Crystal & Space group & System & Theory & Remark & Result \\
\hline
amorphous indium zinc oxide with an atomic In:Zn ratio of 1:5 & - & Zn atom (bonded to 4 O; 3.71 Å from the defect) at interstitial H (charge +1; as a hydroxyl; nearest metals Zn at 2.2 Å, Zn at 2.4 Å, Zn at 2.5 Å, Zn at 2.6 Å and Zn at 3.0 Å) & r²SCAN & such values missed their lab check; a learned potential made the glass; includes a lasting rearrangement of the glass & ⁶⁷Zn quadrupolar coupling constant C_Q 8.2 MHz; η_Q 0.66 \\
amorphous gallium zinc oxide with an atomic Ga:Zn ratio of 1:5 & - & Ga atom (bonded to 4 O; 3.85 Å from the defect) at interstitial H (charge -1; as H on metal; nearest metals Zn at 1.6 Å, Ga at 1.7 Å, Ga at 3.1 Å, Zn at 3.2 Å and Zn at 3.4 Å) & LAK on r2SCAN geometries & such values missed their lab check; a learned potential made the glass; usually not the lowest form at this charge & ⁷¹Ga quadrupolar coupling constant C_Q -12.7 MHz \\
bare (111) slab of bixbyite-phase In2O3 & - & F atom (in F5W; bonded to W; F-W 1.83 Å; one of 2 alike) of reacted WF6 (split into F5W (on In and O) and F (on In)), coverage 0.56 per nm² & HSE06 ΔSCF on r2SCAN+rVV10 geometries & its lab check passed, but had no case like this; other products may be lower; less sure, as electrons probably drifted into a level that the hole pulls down & F 1s BE (vs. E_vac of the adsorbate-free surface, one-point calibration to experiment) 691.66 eV \\
amorphous In-Ga-Zn oxide (In:Ga:Zn = 4:2:3) & - & metal with a share of the trapped electrons at an O vacancy holding one H (charge -1; with two electrons trapped on metals) & LAK ΔSCF on r2SCAN geometries & not checked against measurements; a learned potential made the glass; most sites may ionize in a larger cell; some sites include a lasting rearrangement of the glass; most sites are probably less stable than at charge +1 & Ga 2p XPS BE shift variability between sites where the probed atom is Ga (1 SD, n = 5) 0.18 eV; In 3d XPS BE shift variability between sites where the probed atom is In (1 SD, n = 27) 0.29 eV \\
bare InP(110) & - & F atom (in F3S, which has no bond to the surface; bonded to S; F-S 1.53 Å) of reacted SF6 (split into F3S (with no bond to the surface), 2 × F (on In) and F (on P)), coverage 0.68 per nm² & r2SCAN+rVV10 & other products may be lower & Δz above the uppermost heavy atom of the adsorbate-free surface 2.7 Å \\
untwisted (0°) bilayer GaS under in-plane interlayer translation from AbbA BccB to AbbA CaaC & - & at -2% biaxial strain, sites lettered from the bottom, anions in capitals & optB86b-vdW & not checked against measurements & in-plane lattice parameter a constrained to the monolayer value with the stated strain applied 3.520 Å; shift in the vacuum electrostatic potential step, Δ(V_above − V_below) 34.2 mV; switchable 2D sheet polarization (half the size of the change in dipole per area normal to the plane) 0.152 pC/m; maximum shear stress along the interlayer sliding path 281 MPa; second-order 2D elastic constant C11 of a single sheet 99.1 N/m; second-order 2D elastic constant C12 of a single sheet 26.2 N/m \\
interstitial oxygen in amorphous indium gallium zinc oxide (In:Ga:Zn = 3:2:1) & - & charge -1, with O bonded to Ga at 1.91 Å, Ga at 2.27 Å, In at 2.30 Å & r²SCAN & a learned potential made the glass & net Bader charge of that oxygen atom -1.00 e \\
GeS2 in the amorphous state & - & reaction S-S + CH3OH → S-OCH3 + H-S of one molecule with one S-S bond, at one 2.06 Å bond picked for a low transition state, with the attacked S bonded to 1 S and 1 Ge, and the leaving S to 1 S and 1 Ge at an angle of 100° to the bond & r2SCAN+rVV10 & a learned potential made the glass; other bonds change too; the highest of 2 saddles; a higher saddle may lie on the way & ZPE(TS) − ZPE(free gas) − ZPE(empty glass) -0.06 eV \\
α-Al2O3 & - & fluorine–yttrium complex (F_O–Y_Al), charge +1 & r²SCAN & - & net atomic charge from Bader analysis for one O atom 3.1 Å from the center of the defect -1.59 e; 2-atom average of the O net atomic charge (Bader) at 3.3 Å from the defect center -1.67 e; net atomic charge from Bader analysis for one O atom 3.5 Å from the center of the defect -1.68 e; 2-atom average of the O net atomic charge (Bader) at 3.6 Å from the defect center -1.67 e; net atomic charge from Bader analysis for one O atom 3.8 Å from the center of the defect -1.67 e; 2-atom average of the O net atomic charge (Bader) at 4.0 Å from the defect center -1.67 e \\
monoclinic ZrO2 & - & silicon–tantalum complex (Si_Zr–Ta_Zr), charge -1, C1 symmetry & RPBE at r2SCAN's lattice & - & interatomic distance d_Si–O from the defect Si, averaged over 3 adjacent O atoms 1.781 Å \\
ZrSiO4 & I41/amd & vacancy of O, charge +1, spin 1/2, about Cs symmetry, nucleus: Zr with 7 O at 2.03 to 2.27 Å, 3.78 Å from the atom with the most spin & DD-PBE0 on HSE06 geometries & this charge is never the stable one & quadrupole interaction constant eQV_zz/h for zirconium-91 -53.9 MHz; net unpaired spin inside the atomic Voronoi polyhedron 0.073 electrons \\
an adatom of Si on free-standing monolayer 1T-SnS2 & - & - & rev-vdW-DF2 & depends on the cell's size; the same atoms are lower as another defect; not checked against measurements & formation energy when neutral (from diamond-structure Si) 1.12 eV \\
slab of Ge(111) whose top-layer atoms are each capped with one H & - & etch step (*Ge)Ge(OH)3 + H2O(g) → *GeH + Ge(OH)4(g) (H2O breaking the last Ge-Ge back bond; once the site has reacted with 2 H2O), 1.25 nm² cell & transition-state theory on r2SCAN+rVV10 & this method missed its lab check on barriers & log base 10 of the number of barrier crossings per second per open site from the gas at 25 °C and 1 Torr -17.7; log base 10 of the number of barrier crossings per second per open site from the gas at 250 °C and 1 Torr -9.4; log base 10 of the number of barrier crossings per second per open site from the gas at 600 °C and 1 Torr -4.9; log10 of the rate constant in s⁻¹ for passage from the adsorbed state through the TS at 25 °C -14.8; log10 of the rate constant in s⁻¹ for passage from the adsorbed state through the TS at 250 °C -3.4; log10 of the rate constant in s⁻¹ for passage from the adsorbed state through the TS at 600 °C 2.7 \\
pristine Ti(0001) & - & ordered monolayer of the carboxylic acid C9H18O2 (R-COOH → RCOO* + ½ H2, R = octyl) & BEEF-vdW on rev-vdW-DF2 geometries & this kind of calculation missed its lab check; r2SCAN+rVV10's magnetism here may be an artefact; at one density or more, a carboxylate has bent over, and binds through its carbon too; at one density or more, without spin, though the layer may be magnetic & SAM packing density with the lowest energy per adsorbate (3.85 vs 4.49 vs 5.39) 3.85 molecules/nm² \\
diamond cubic Si & No. 227 & arsenic–chlorine complex (As_Si–Cl_i), net spin 1 μB at charge +1 and 0 μB at charge 0, in a metastable form at charge +1 & r²SCAN & it has rearranged away from the named sites; one charge is never the lowest (negative U); one charge would lose its carrier to a band; from an extrapolated curve; such barriers missed their lab check, and real ones can be far lower & nonradiative electron capture barrier in the Marcus approximation, charge state +1 before capture 0.29 eV; Marcus hole-capture barrier, q = 0 0.07 eV \\
chlorine grain boundary diffusion in fcc copper at the Σ9 (114)[1-10] symmetric tilt GB & - & - & r²SCAN & this method missed its lab check & segregation energy relative to the most stable site in bulk Cu (negative = favourable) -0.56 eV \\